First-principles data

chlorine-terminated Ge(001)-2×1 surface, reaction P(SiH3)3(g) + Cl* → P(SiH3)2* + SiH3Cl(g) (exchange with a surface group; the two bonds swap partners) at a surface Sn atom next to Ge, surface supercell of 2.56 nm² by rev-vdW-DF2//r2SCAN+rVV10 (remark: not checked against measurements) -> forward reaction barrier from the adsorbed state 0.75 eV, ΔETS with reactants at infinite separation as reference 0.20 eV, reverse activation barrier measured from the adsorbed final state 0.67 eV, max(Ej − Ei) over all states i and later states j of the reaction path, including the desorbed state 0.75 eV
the reaction Ir(CH2CHCH2)3(g) + 21/2 chd(g) → Ir(s) + 21/2 C6H6(g) + 9 CH4(g), chd: 1,3-cyclohexadiene by ωB97M(2) with measured sublimation enthalpies (remark: the same calculation in ωB97M-V missed its lab check) -> change in enthalpy on reaction, ΔH, at 298 K -11.81 eV
the reaction HfCpCl3* + SiH3* → HfCpCl2* + SiH3Cl* on Si-terminated HfSi(210) (axes b < c < a) by rev-vdW-DF2 -> hafnium-chlorine distance in the activated complex (bond being broken) 4.52 Å, forming Cl-Si bond distance at the TS 2.71 Å, absolute value of the transition-state imaginary frequency, frozen slab 112 cm⁻¹, net Bader charge on the adsorbate in the activated complex -1.14 e, ΔE_ZPE‡ for the forward reaction -0.04 eV
Ti5Si3 [P63/mcm], B migration by the interstitial mechanism, at the highest saddle for diffusion in three dimensions, B next to 2 Si and 4 Ti by r²SCAN -> Bader charge on B -1.66 e, Bader atomic volume of boron 14.4 Å³
polar orthorhombic (Pca21) HfO2 with Y on 6.25% of the cation sites and compensating vacancies on 1.56% of the O sites, clamped to the polar phase's (001) plane at -3% biaxial strain, in its own lowest orientation, one quasi-random Hf30Y2O63 cell by LDA (remark: not checked against measurements) -> energy referenced to the polar Pca21 film -63.2 meV per formula unit
4H-carborundum [No. 186], Al(Si)-C(Si) complex, 4H polytype, charge -1, on the Si site with 4 C at 1.88 to 1.89 Å, atom: C with 3 Si at 1.84 to 1.85 Å and 1 Al at 1.97 Å, 2.0 Å from the defect by r2SCAN ΔSCF (remark: such values missed their lab check) -> ΔEB(C 1s) relative to the same site in the perfect lattice -1.11 eV, C 1s XPS chemical shift vs. the mean of all carbon sites in the defect-free crystal -1.14 eV, initial-state C 1s binding-energy shift with respect to the corresponding site in the pristine crystal -1.14 eV, final-state term of the C 1s CLS (referenced to the equivalent site in the defect-free bulk) 0.03 eV
clean GaP(110), etch step CCl4(g) → CCl3 (near the surface, with no covalent bond to it) + Cl (on 1 Ga) (CCl4 breaking its C-Cl bond), cell area 1.25 nm² by RPBE//r2SCAN+rVV10 (remark: not checked against measurements) -> E_ads of the reactant prior to reaction (more negative = stronger binding) 0.28 eV, energy of reaction, separated reactants to product 0.75 eV
α-cristobalite SiO2(101) with 4.9 single silanols per nm², band of the bend of OH bonded to Si (mixed with the Si-O stretch of OH bonded to Si; bend of OH bonded to Hf and Si; the higher in wavenumber of 2 such; one mode per cell) at the reacting site after the step Hf-O-H* + AlMe3 → Hf-O-AlMe2* + CH4 (earlier: HfCl4 binds at O-H and loses Cl as HCl, then H2O replaces the grafted group's Cl with OH, releasing HCl (three times)), 1.6 nm² cell by rev-vdW-DF2 (remark: not checked against measurements; the product may have lower forms) -> absolute IR intensity A per cell (E-field perpendicular to the surface) 31 km/mol
a single Co adatom on two layers of pseudomorphic Pd on Mo(110) by transition-state theory on r2SCAN+rVV10 (remark: not checked against measurements; probably depends on the cell's size; the added element's arrangement is assumed; the prefactor is assumed, and may be tenfold off) -> rate per path of the adatom exchange mechanism with a surface-layer atom at 25 °C 13 s⁻¹, rate per path of the adatom exchange mechanism with a surface-layer atom at 100 °C 2600 s⁻¹, rate per path of the adatom exchange mechanism with a surface-layer atom at 250 °C 1.1e+06 s⁻¹, rate per path of the adatom exchange mechanism with a surface-layer atom at 400 °C 3.2e+07 s⁻¹
GaAs(110) clean surface, reaction AsH3(g) → AsH2* + H* (dissociative adsorption; AsH2 goes to the Ga atom and H to the Bi atom) at two bonded surface atoms (bare Ga and bare Bi), surface supercell of 1.35 nm² by rev-vdW-DF2//r2SCAN+rVV10 (remark: r2SCAN+rVV10 missed its lab check on barriers) -> forward reaction barrier from the adsorbed state 0.94 eV, ΔETS with reactants at infinite separation as reference 0.45 eV, activation energy for the back reaction 0.45 eV
single Mo adatom on F-terminated Si(111) (one F per surface Si atom) by rev-vdW-DF2 (remark: the same calculation in r2SCAN+rVV10 missed its lab check on barriers; a lower route may have been missed; the adatom is metastable, as it's lower once it enters or rearranges the surface; it may sink or react before it hops; assumes that the spin changes freely along the path; functionals disagree on its spin; an idealized termination) -> Ed (hopping, easiest direction) 1.445 eV
an extra N atom in amorphous TaC, in one cell, at the highest saddle of the easiest endless path, with nearby atoms C 1.35, Ta 2.01, Ta 2.06 Å away, without zero-point energy by PBEsol on rescaled r2SCAN geometries (remark: not checked against measurements; a cell of the glass isn't fully settled; the settled glass's own saddles weren't calculated, which makes the barrier unsure; an unconverged hop may be higher; for H in metallic glasses such barriers are mostly above the measured ones; a learned potential made the glass) -> Ea,perm (per atom, vs. N2 gas) 1.54 eV, diffusivity activation energy (Ea) 3.20 eV
indium zinc oxide (amorphous, 1 In per 2 Zn), O atom (bonded to 1 In and 2 Zn; to 1 In and 3 Zn without the defect; 1.48 Å from the defect) at interstitial H (charge +1; as a hydroxyl; nearest metals Zn at 2.3 Å, Zn at 2.4 Å, Zn at 2.5 Å, In at 2.6 Å and Zn at 2.7 Å) by LAK on r2SCAN geometries (remark: such values missed their lab check; a learned potential made the glass; includes a lasting rearrangement of the glass) -> ¹⁷O quadrupolar coupling constant C_Q 2.64 MHz
gaseous CoCp(CO)(thf), name: carbonyl(cyclopentadienyl)(tetrahydrofuran)cobalt by ωB97M-V without VV10//ωB97X-D3(BJ) (remark: not checked against measurements; a ground state's spin is unsure) -> mean electronic polarisability at zero frequency 21.9 Å³
a-InGaZnO (In:Ga:Zn = 1:3:2), O atom (neighbours Ga at 1.84 Å (which has 4 O), Zn at 2.01 Å (4 O), In at 2.05 Å (5 O)), no defects, quench #5, broadening = 1 eV, energy calibrated to expt. ZnO peak by r2SCAN with half a core hole (remark: not checked against measurements; a learned potential made the glass) -> absorption cross-section at the only O K-edge peak 1.39 Mb
clean TiC(100) surface, ordered monolayer of the amine C12H27N (R-NH2 → RNH2*, R = dodecyl), 3.57 molecules per square nanometre, with 1 in the computational cell by rev-vdW-DF2 (remark: this kind of calculation missed its lab check; such tilts were far too large) -> angle between the chain axis and the surface normal 54 deg